Formula, Case, Method, C 2p contribution to the hole orbital after ionisation without geometry relaxation [%], r.m.s. radius of the orbital that loses an electron on vertical ionisation [Å]
gaseous MgCpCl, name: chloro(cyclopentadienyl)magnesium, ωB97M-V//ωB97X-D3(BJ), 96, 1.7